SrRhAs (space group P213) / PBEsol / DOS within ~0.4 eV of EF: 0.327 states/eV per atom
Sc2CrMnCSi2 (space group Cm), Cm-type order, 100% pairs of dissimilar atoms / v2-sregTM (remark: doubtful) / DOS within ~0.4 eV of EF: 0.549 states/eV per atom / near-EF spin polarization: -3.62 % / largest on-site spin moment: 1.583 μ_B
Ba2Cu3P3 (space group Immm) / PBEsol / DOS within ~0.4 eV of EF: 0.339 states/eV per atom
ordered CdSe0.625S0.125Te0.25 (space group F222) / PBEsol / DOS within ~0.4 eV of EF: 0.319 states/eV per atom
Zr2Ti5C3N4 (space group R3m), -1.2% (0001) biaxial strain / AM05 / DOS within ~0.4 eV of EF: 0.311 states/eV per atom
Ni2Cu4Al9 (space group P-3m1), at p = 15 GPa / HSE06 / DOS within ~0.4 eV of EF: 0.163 states/eV per atom
ordered TiW0.5Mo0.5Co4 (space group P3m1) / optPBE-vdW / DOS within ~0.4 eV of EF: 1.495 states/eV per atom / near-EF spin polarization: -17.93 % / largest on-site spin moment: 1.040 μ_B
Ir5Ni2Si2Ge2 (space group P3m1) / LDA / DOS within ~0.4 eV of EF: 0.716 states/eV per atom